{"formula": "IrNbZn", "sg": "P-62m, hexagonal", "xc": "DFT-r2SCAN", "field gradient Vzz (Nb) [×10²¹ V/m²]": -4.47, "field gradient's asymmetry (Nb)": 0.46, "quadrupole coupling size (Nb) [MHz]": 34.6, "highest NQR line (Nb) [MHz]": 5.66, "field gradient Vzz (Zn) [×10²¹ V/m²]": 3.12, "field gradient's asymmetry (Zn)": 0.67}
{"formula": "C24H20AlCl4P", "sg": "I-4, tetragonal", "xc": "r²SCAN+rVV10", "field gradient Vzz (Al) [×10²¹ V/m²]": 0.50, "field gradient's asymmetry (Al)": 0.00, "quadrupole coupling size (Al) [MHz]": 1.75, "highest NQR line (Al) [MHz]": 0.526, "field gradient Vzz (P) [×10²¹ V/m²]": -0.014, "field gradient's asymmetry (P)": 0.00}
{"formula": "IK5O6", "sg": "C2/m, monoclinic", "xc": "DFT-r2SCAN", "field gradient Vzz (I) [×10²¹ V/m²]": -1.46, "field gradient's asymmetry (I)": 0.20, "quadrupole coupling size (I) [MHz]": 24.3, "highest NQR line (I) [MHz]": 7.25}
{"formula": "Rb2LiNbSe4", "sg": "Fddd", "xc": "r²SCAN+rVV10", "field gradient Vzz (Se) [×10²¹ V/m²]": 1.10, "field gradient's asymmetry (Se)": 0.49}